Computed values

MACE-MPA-0 (machine-learned potential) run on trigonal MoTaHfC3 (P-3m1), P-3m1 ordered phase, 0% dissimilar pairs finished: relative energy E_rel (reference: P3m1 ordering) = 37.50 meV/atom